DFT results

We ran vdW-DF-C09 on V2Se3 (C2/m) (remark: doubtful: the average over energy may be far from the value at the Fermi level itself, and can even change the other way) and found that its mean density of states in a window of roughly ±0.2 eV centred on EF is 0.419 states/eV per atom.
We ran r2SCAN+D3(BJ) on AuCu (Pm-3m) (+2.4% biaxial strain in the (001) plane) and found that its mean density of states in a window of roughly ±0.2 eV centred on EF is 0.293 states/eV per atom and its ⟨vF⟩ is 10.93 10⁵ m/s.
When PtPdNb₆ (Pm3̄) is calculated with revTPSS (remark: doubtful), the mean density of states in a window of roughly ±0.2 eV centred on EF is 1.202 states/eV per atom.
We ran r2SCAN+rVV10 on AlB2-type MoB₂ and found that its mean density of states in a window of roughly ±0.2 eV centred on EF is 0.475 states/eV per atom, its ⟨vF⟩ is 6.664 10⁵ m/s, its VRH shear modulus G is 168.3 GPa, its VRH Young's modulus is 428.9 GPa, its single-crystal elastic constant C11 is 622.0 GPa and its single-crystal elastic constant C12 is 133.9 GPa. In the lab, MoB2 (phase not stated) shows a Young's modulus of 569 GPa.
When La3In4Ge2 (C2/m) is calculated with HSEsol, the mean density of states in a window of roughly ±0.2 eV centred on EF is 0.297 states/eV per atom.
We ran r²SCAN on In₂Ni₂Co₂CdMg (P4̄m2) (external pressure of 6 GPa) and found that its mean density of states in a window of roughly ±0.2 eV centred on EF is 0.487 states/eV per atom, its spin polarization near EF is -22.98 % and its largest atomic spin magnetic moment is 1.442 μ_B.
We ran r²SCAN on YTe (P6̄m2) and found that its mean density of states in a window of roughly ±0.2 eV centred on EF is 1.325 states/eV per atom and its ⟨vF⟩ is 2.748 10⁵ m/s.
We ran PBEsol on Ga₃Ru₄Mg (R3̄m) (same cell size and shape as MgCo₄Ga₃) and found that its mean density of states in a window of roughly ±0.2 eV centred on EF is 0.819 states/eV per atom.